First-principles data

With r2SCAN, we obtain for SrAlO(BO3) (Pccn) a volume per atom of 14.2 A^3/atom.